DFT results

Formula	Symmetry	System	Functional	Remark	Result	lab value
BaSrAl4S4Se4	C222	at 4 GPa	r²SCAN	-	longest Ba–X distance (X = first-shell neighbor) 3.219 Å; relative change in volume ΔV/V_0 -8.987 %	-
LuScCu2O2Se2	P4mm	-	PBEsol	doubtful	average electron effective mass 0.22 m0	-
SrCaAgBi	F-43m	-	PET-OMAD-S (machine-learned potential)	-	v_L (polycrystal) 3.155 km s⁻¹; S-wave velocity of the polycrystalline material 1.793 km s⁻¹; Debye temperature from elastic constants 193.2 K	-
Si3GeO8	R-3	-	rev-vdW-DF2	-	heat of formation -2.29 eV/atom	-
VP2	C2/m	-	HSE06	doubtful: it includes the strain energy of another functional's geometry	heat of formation -0.74 eV/atom	-
InAl3Bi4	P3m1	-	SevenNet-l3i5 (machine-learned potential)	-	heat of formation 0.07 eV/atom	-
Hf2TaCN	R3m	-	PBEsol	-	near-Fermi-level density of states (DOS, window half-width ≈ 0.2 eV) 0.230 states/eV per atom; Voigt–Reuss–Hill shear modulus 148.7 GPa; E_VRH 369.2 GPa; second-order elastic constant C11 444.4 GPa; second-order elastic constant C12 114.4 GPa; second-order elastic constant C13 143.4 GPa	-
wurtzite SiC	-	under +2.4% shear between [11-20] and [1-100]	HSE06	-	calculated minimum vertical band gap 5.021 eV	unstrained SiC (3C, F-43m): smallest direct gap = 5.8 eV (X5v-X1c critical point transition, assigned with band calculation, reflectivity)
PtZn	P4/nmm	-	r²SCAN	-	ρλ figure of merit for basal-plane transport 8.188 10⁻¹⁶ Ω m²; product of resistivity and electron mean free path along the c direction 17.29 10⁻¹⁶ Ω m²	-
Sn4SiGe5	Imm2	-	PBEsol	-	incompressibility 56 GPa	-
MgGa2HfO6	R3	[11-20] axis strained uniaxially by -2.4%	PBEsol	-	calculated minimum vertical band gap 3.614 eV	-
Mg2Y6Ga3Si	I4mm	biaxial ε_∥ = -1.6%, (001) plane	MACE-MPA-0 (machine-learned potential)	-	lowest zone-center optical phonon frequency (negative if imaginary) 59.94 1/cm	-
hexagonal LiO	P63/mmc	+4.5% shear strain between [0001] and [11-20]	SevenNet-l3i5 (machine-learned potential)	-	strain energy 1.658 meV atom⁻¹; τ_shear 1.419 GPa	-
CsNaH2	R3m	-	PBEsol+D4	-	heat of formation -0.17 eV/atom	-
W2SeS2Te	P1	-	SevenNet-0+D3(BJ) (machine-learned potential)	-	Voigt–Reuss–Hill shear modulus 15.51 GPa; E_VRH 42.18 GPa; maximum zone-centre phonon frequency ω_max of the modelled cell 397.1 1/cm; ΔH_mix relative to W2S3Te (Cm) and W2Se3Te (Cm) 1.403 meV atom⁻¹; ν_H 0.360	-
ZrTiSi	I4/mmm	biaxial ε_∥ = +1.2%, (001) plane	r²SCAN	-	lowest zone-center optical phonon frequency (negative if imaginary) 138.8 1/cm	-
In3GaAl3Sb7	R3m	-	PBEsol	-	incompressibility 48 GPa	-
Cd5Hg3S8	P3m1	-	HSE06	-	calculated minimum vertical band gap 1.249 eV	-
Ge5SSe3Te	R3m	biaxial ε_∥ = -1%, (0001) plane	LDA	doubtful: it relaxed to a cell whose proportions differ from the given one's by over 8%	strain energy 1.620 meV atom⁻¹; average of the two in-plane principal stresses (tension taken as positive) -1.162 GPa	-
YCrO3	R-3c	-	SCAN+rVV10	not the ground state	V/N 10.9 Å3/atom	-
GaAlInB2N5	Cm	biaxial ε_∥ = -0.8%, (001) plane	PBEsol	-	V/N 9.3 Å3/atom	-
Hf3ZrMo2N6	P-6m2	-	rVV10	-	heat of formation -1.16 eV/atom	-
Ag4I3Cl	Pm-3m	-	PBEsol	-	Debye temperature from elastic constants 156.2 K	-
HfAu	P4/nmm	-	PBEsol	-	V/N 18.8 Å3/atom	-
VPd5Zn	P4/mmm	-	LDA	-	near-Fermi-level density of states (DOS, window half-width ≈ 0.2 eV) 0.464 states/eV per atom	-
In4Se5S	Cm	-	r2SCANh	-	calculated E_g 1.38 eV	-
YOBr	P4/nmm	-	PBEsol	-	calculated E_g 4.40 eV	-
Nb2C	P-3m1	uniaxial ε_[0001] = -3.6%, ε_⊥ = 0	HSE06	-	lowest zone-center optical phonon frequency (negative if imaginary) 176.9 1/cm	-
Li3Tl2Br5	C2/m	-	HSE06	-	V/N 28.5 Å3/atom	-
AlPt5P	P4/mmm	-	PET-OMat-S (machine-learned potential)	without LO-TO splitting	top zone-centre optical mode 343 1/cm	-
KI2	C2/m	-	PBEsol	-	maximum zone-centre phonon frequency ω_max of the modelled cell 153.4 1/cm	-
Cd2Hg2SeS2Te	Pm	-	r²SCAN	-	unit cell dimension a 7.081 Å; b 4.342 Å; cell parameter along the c axis 7.492 Å; theoretical density 6.464 g/cm^3; avg. NN distance r_NN 2.610 Å; conventional-cell β 90.08 degrees	-